Computed values

Formula; System; Method; Remark; E_ads for reactive adsorption from the gas phase (negative if exothermic) [eV]
HfCp2Me2 adsorbed on dried amorphous SiO2, with strained, exposed Si and 1.4 free OH per nm²; coverage 0.69 per nm², reacted: split into HfC11H13 (on O) and CH3 (on Si), 1 Hf-C bond opened; ωB97M-V//r2SCAN+rVV10; "the same calculation in r2SCAN+rVV10 missed its lab check; one small patch, and a learned potential made the glass; the surface is metastable, as it has a lower form; other products may be lower"; -4.20